Simulation summary

1. LiAgSe (F-43m): r2SCAN formation energy from the elements -0.8 eV per atom
2. Ca5As7P (Cm): LAK (remark: doubtful: it includes the strain energy of another functional's geometry) formation energy from the elements -0.9 eV per atom
3. Y2Co2Te (P-6m2): r2SCAN (remark: doubtful) formation energy from the elements -0.8 eV per atom
4. PbHg4S3Se2 (C2/m): r2SCAN formation energy from the elements -0.2 eV per atom
5. CsLiSnBr5Cl (P1): r2SCAN formation energy from the elements -1.4 eV per atom
6. HfMoCN (Pmn2_1): r2SCAN formation energy from the elements -0.6 eV per atom
7. SrMgIn2Zn2 (P-3m1): r2SCAN formation energy from the elements -0.3 eV per atom
8. BiAlS3 (P21/m): PBEsol formation energy from the elements -0.7 eV per atom
9. BaRhAl2 (R-3m): AM05 formation energy from the elements -0.5 eV per atom
10. Hf2SnS5Se (P3m1): rVV10 formation energy from the elements -1.2 eV per atom
11. BaCaPt2N2 (P-4m2): LDA formation energy from the elements -0.9 eV per atom
12. Cd4STe3 (Cm): PET-OMat-S (machine-learned potential) formation energy from the elements -0.5 eV per atom